With HSE06, we obtain for cubic intermetallic GdAu2Pb [Fm-3m] a density of states within about 0.2 eV of the Fermi level of 0.327 states/eV per atom, a spin polarisation near the Fermi level of 1.28 %, a shear modulus (Hill average) of 18.32 GPa, a Young's modulus (Hill average) of 51.30 GPa, an elastic constant C11 of 91.83 GPa and an elastic constant C12 of 82.32 GPa.
Calculations on rhombohedral zinc scandium aluminum oxide (Zn2Sc3AlO8) [R-3m] with SevenNet-l3i5+D3(BJ) (machine-learned potential) yield an elastic constant C44 of 67.54 GPa, a Poisson's ratio (Hill average) of 0.302, a longitudinal speed of sound in a polycrystal of 7.610 km/s, a transverse speed of sound in a polycrystal of 4.055 km/s and an elastic Debye temperature of 600.2 K.
With HSE06+BSE, we obtain for orthorhombic CAuClSe [Cmcm] a binding energy of the lowest direct exciton of 1.248 eV and an energy of the lowest bright exciton of 2.111 eV.
With PET-OMat-S (machine-learned potential), we obtain for tetragonal intermetallic Zr5Cu2Al [I4/mmm] (remark: without LO-TO splitting) a highest zone-center phonon frequency of 247 cm-1.
Calculations on tetragonal intermetallic Au2Sn3Pb [P-4m2] with GAM (remark: doubtful: the k-mesh, or the interpolation on it, may be too coarse) yield a density of states within about 0.4 eV of the Fermi level of 0.628 states/eV per atom.
With r²SCAN, we obtain for trigonal hafnium zirconium carbide (HfZrC2) [P-3m1] a density of states within about 0.4 eV of the Fermi level of 0.164 states/eV per atom and an energy relative to the P63/mmc order of 8.872 meV/atom.
Calculations on monoclinic strontium gold selenide (SrAu2Se2) [C2/c] with WC yield a computed smallest direct gap of 0.765 eV.
With r²SCAN, we obtain for orthorhombic Ti4Ru2Fe4Ir2Zn3Ga [Fmm2] (pressurized to 4 GPa) a density of states within about 0.4 eV of the Fermi level of 0.613 states/eV per atom, a spin polarisation near the Fermi level of -53.43 % and a largest spin moment on one atom of 2.567 μB.
With PBEsol, we obtain for orthorhombic CsPbBr3 [Pnma] (-1.5% biaxial strain in the (010) plane, other dimensions held) a mean electron effective mass of 0.65 m_e.
Calculations on tetragonal intermetallic MnPtPd2 [P4/mmm] with PBEsol yield a density of states within about 0.2 eV of the Fermi level of 1.035 states/eV per atom, a spin polarisation near the Fermi level of 18.09 %, a shear modulus (Hill average) of 81.03 GPa, a Young's modulus (Hill average) of 214.6 GPa, an elastic constant C11 of 267.0 GPa and an elastic constant C12 of 161.3 GPa.
With PBEsol, we obtain for cubic Fr2TeCl6 [Fm-3m] ((110) biaxial strain, ε = +1.6%) a computed smallest direct gap of 2.828 eV.
Calculations on Y2PN2 [I4/mmm] with LDA yield a density of states within about 0.2 eV of the Fermi level of 0.431 states/eV per atom.